Compound, Case, Theory, Remark, Surface density of contacts between the film's O and the electrode's Co [per nm²], Closest O(film)···Co(electrode) contact [Å], Average O(film)–Co(electrode) contact distance [Å], Surface density of contacts between the film's Pb and the electrode's Co [per nm²], Closest Pb(film)···Co(electrode) contact [Å], Average Pb(film)–Co(electrode) contact distance [Å]
(001)-oriented ferroelectric PbTiO3 film (P4mm) sandwiched between short-circuited cobalt-terminated CoAl(001) electrodes, "16 cation planes thick, ending in TiO2 below and PbO above, CsCl-type CoAl strained to fit the film, abrupt single-domain model, polarized away from the top interface, at the interface that the polarization points away from", r²SCAN+rVV10, not checked against measurements, 6.6, 1.81, 1.81, 6.6, 2.47, 2.47